{"compound": "Si(100)-(2×1), with one H on each dimer atom", "system": "reaction Si-H* + MoCl5 → Si-Cl* + MoHCl4 (ligand's swap with surface hydrogen), 1.18 nm² cell", "method": "rev-vdW-DF2//r²SCAN+rVV10", "remark": "not checked against measurements", "adsorption energy before reaction (negative if bound) [eV]": -0.72, "reaction energy (from the separated reactants to the separated products) [eV]": -0.14, "reaction energy (from the separated reactants to the adsorbed products, before desorption) [eV]": -0.53, "desorption energy of the gaseous product [eV]": 0.39}
{"compound": "OH-terminated amorphous SiO₂ (4.1 OH nm⁻²)", "system": "etch step (*O)3SiF + COF2(g) → (*O)2SiF2 + *OCOF (COF2 breaking the Si-O back bond), Si site with initial bond lengths Si-F 1.58 Å and Si-O 1.60, 1.61, 1.63 Å, breaking the 1.63 Å bond, 1.45 nm² cell", "method": "r²SCAN+rVV10", "remark": "not checked against measurements; one patch of a glass that a learned potential made; one site of one small amorphous model; the reference surface relaxed to a lower form; the surface is metastable, as it has a lower form", "adsorption energy before reaction (negative if bound) [eV]": -0.51, "reaction energy (from the separated reactants to the product) [eV]": -1.76}
{"compound": "Si₀.₅Ge₀.₅(100) surface with OH on the Si atom and H on the Ge atom of every dimer, on alternating sides of the dimer row", "system": "etch step (*Ge)2(*GeH)Si(OH) + HCl(g) → (*Ge)2(*GeH)SiCl + H2O(g) (HCl replacing OH), Si site with initial bond lengths Si-O 1.66 Å and Si-Ge 2.39, 2.39, 2.46 Å, breaking the 1.66 Å bond, 1.22 nm² cell", "method": "r²SCAN+rVV10", "remark": "not checked against measurements; one random arrangement of the alloy", "adsorption energy before reaction (negative if bound) [eV]": -0.46, "reaction energy (from the separated reactants to the separated products) [eV]": -0.20, "reaction energy (from the separated reactants to the adsorbed products, before desorption) [eV]": -0.65, "desorption energy of the gaseous product [eV]": 0.44}
{"compound": "Ge(100)-2×1 with both atoms of every dimer capped by a single H", "system": "reaction Ge-H* + InMe3 → Ge-InMe2* + CH4 (ligand exchange on a hydrogen-ended surface), 1.28 nm² supercell", "method": "ωB97M-V//r²SCAN+rVV10", "remark": "not checked against measurements", "adsorption energy before reaction (negative if bound) [eV]": -0.60, "reaction energy (from the separated reactants to the separated products) [eV]": -1.41, "reaction energy (from the separated reactants to the adsorbed products, before desorption) [eV]": -1.57, "desorption energy of the gaseous product [eV]": 0.16}